DFT results

1. tetragonal LaIrP (I4_1md, #109), Se_P, sublattice concentration 1/10: DFT (PBEsol) substitution energy 0.20 eV